Compound	Method	Remark	Calculated energy gap of the second layer [eV]
Ge0.9375Sn0.0625/Si0.875Sn0.125 on Ge(001)	HSE06 + spin-orbit coupling	the electron barrier from the first layer into the second missed its lab check	0.733